Calculated properties

* defect chalcopyrite CdGa2S4 (space group #82), T = 300 K: r2SCAN lattice thermal conductivity (a) 7.3 W/(m K), lattice thermal conductivity (b) 7.3 W/(m K), lattice thermal conductivity (c) 7.2 W/(m K)
* BiSe2 (space group C2/m), holes: HSE06 + spin-orbit coupling Seebeck coefficient at 600 K (doping 1e+18 per cm³) 551 μV/K, Seebeck coefficient at 600 K (doping 1e+19 per cm³) 357 μV/K, Seebeck coefficient at 600 K (doping 1e+20 per cm³) 184 μV/K, Seebeck coefficient at 600 K (doping 1e+21 per cm³) 80 μV/K
* tetragonal Sc4Ge2O (space group #139): r2SCAN rms displacement at 298 K (Sc, c) 0.087 Å, rms displacement at 298 K (Sc, perpendicular to c) 0.092 Å, rms displacement at 298 K (Ge, c) 0.077 Å, rms displacement at 298 K (Ge, perpendicular to c) 0.083 Å, rms displacement at 298 K (O, c) 0.169 Å, rms displacement at 298 K (O, perpendicular to c) 0.064 Å
* BiScO4 (space group P2/c), electrons: r2SCAN + spin-orbit coupling Seebeck coefficient at 300 K (doping 1e+18 per cm³) -390 μV/K, Seebeck coefficient at 300 K (doping 1e+19 per cm³) -202 μV/K, Seebeck coefficient at 300 K (doping 1e+20 per cm³) -76 μV/K, Seebeck coefficient at 300 K (doping 1e+21 per cm³) -36 μV/K